DFT results

| formula | space group | system | functional | remark | result |
|---|---|---|---|---|---|
| WN (tungsten mononitride) | Pm-3m, no. 221 | interstitial gallium (Ga_i) | RPBE on r2SCAN geometries | not checked against measurements | E_sol(Ga) vs. bulk Ga 1.73 eV |
| zircon (ZrSiO4) | - | nitrogen–aluminum complex (N_O–Al_Si), charge +3, spin 1/2, about C1 symmetry, nucleus: Zr with 8 O at 2.08 to 2.65 Å, 3.44 Å from the atom with the most spin | HSE06 hybrid DFT | the isotropic part is numerically unsure by about 3 MHz; the isotropic part lacks core polarization | ⁹¹Zr principal hyperfine coupling constant of smallest magnitude -2.06 MHz; ⁹¹Zr principal hyperfine coupling constant of intermediate magnitude -2.35 MHz; A(⁹¹Zr) principal value (largest in magnitude) -7.17 MHz |
| non-crystalline In-Ga oxide of metal composition In:Ga = 1:5 | - | O atom (neighbours Ga at 1.78 Å (which has 4 O), Ga at 1.86 Å (5 O); 2.41 Å from the defect) at an O vacancy (charge +2; the missing O was bonded to 3 Ga; nearest metals Ga at 1.9 Å, Ga at 2.2 Å, Ga at 2.8 Å, Ga at 3.0 Å and Ga at 3.3 Å) | r2SCAN with half a core hole | such values missed their lab check; a learned potential made the glass; includes a lasting rearrangement of the glass | E_onset(with defect) − E_onset(without defect) for the same atom's O K-edge absorption -1.06 eV; O K-edge XAS centroid shift vs. the same atom in the defect-free structure -0.54 eV |
| hydroxylated anatase TiO2(001), with 4.7 terminal OH per nm² | - | O atom (in C4H11O3Ti; bonded to C and Ti) of the adsorbed product of the step O-Ti(OEt)3* + H2O → O-Ti(OH)(OEt)2* + EtOH (earlier: Ti(OEt)4 monomer binds at O-H and loses OEt as EtOH), coverage 0.78 per nm² | PBEsol ΔSCF on r2SCAN+rVV10 geometries | its lab check passed, but had no case like this; the real surface's full reconstruction is left out; the product may have lower forms | binding energy Eb of the oxygen 1s level with respect to the vacuum level of the surface without adsorbates (calibrated to one measured line) 536.57 eV; binding energy offset of the oxygen 1s photoemission peak from the substrate's own peak 0.89 eV |